Computed values

## Sr3Ca5N4Se [No. 8]
WC results
remark: doubtful: it includes the strain energy of another functional's geometry
enthalpy of mixing ΔH_mix from the F-43m end members Ca8N4Se and Sr8N4Se: -19.68 meV/atom